compound; case; theory; remark; result
O vacancy with added N near the amorphous Al2O3/amorphous InGaZnO4 interface; in the amorphous InGaZnO4, 1.6 Å away from interface 2; HSE; "one site in one model; one charge is only metastable; the glass itself may hold the carrier; includes a wider rearrangement of the stack; an unsure charge correction; this method missed its lab check"; "E_t − E_v (+4/+3), a-InGaZnO4 2.71 eV; E_t − E_v (+3/+2), a-InGaZnO4 3.21 eV"
C_O + H near the interface of amorphous SiO2 on amorphous InGaZnO4; in the amorphous InGaZnO4, 6.7 Å away from interface 2; HISS; "one site in one model; a metastable level in HSE06; includes a wider rearrangement of the stack; an unsure charge correction; the same calculation in HSE06 missed its lab check"; E_t − E_v (+4/+3), a-InGaZnO4 2.50 eV
In on Hf's site near the interface of amorphous HfO2 on amorphous InGaZnO4; 1.5 Å into the amorphous HfO2 from interface 1, at a site bonded to 6 O; HSE; "one site in one model; a metastable level; includes a wider rearrangement of the stack; involves a charge at which the stack's own anions bond to each other; not converged with the cell's size; this method missed its lab check"; "E_t − E_v (+1/0), a-InGaZnO4 2.52 eV; (+1/0) charge transition level below the CBM of amorphous InGaZnO4 0.10 eV; E_t − E_v (+1/0), a-HfO2 2.22 eV; (+1/0) charge transition level below the CBM of amorphous HfO2 3.34 eV"